r2SCAN run on RuAl2 (Pnma) finished: unit cell dimension a = 5.045 angstrom, lattice parameter b = 4.135 angstrom, c-axis length = 7.966 angstrom, mass density = 6.197 g cm⁻³, mean NN distance = 2.560 angstrom, mean bond length at the Ru site for 10-fold coordination = 2.635 angstrom; vs experiment: RuAl2 (Fddd): density = 6.206 g/cm³ (X-ray)
HSE06 run on BaGaSb (P3m1) finished: E_form = -0.8 eV/atom
PET-OMat-S (machine-learned potential) run on Mg4CoCu3 (P4/mmm) finished: E_form = 0.0 eV/atom
HSE06 run on YSF (C2/m) finished: mean bond length at the S site for 7-fold coordination = 2.914 angstrom